Simulation summary

r²SCAN gives Ag5Ga2Mg2 in C2/c, no. 15 a resistivity times mean free path along worst axis of 18.4 ×10⁻¹⁶ Ω m².
r²SCAN gives FeRuSnTi in F-43m, no. 216 a mean Bader charge (Ti) of 1.40 e, a mean Bader charge (Fe) of -0.39 e, a mean Bader charge (Ru) of -1.21 e and a mean Bader charge (Sn) of 0.20 e.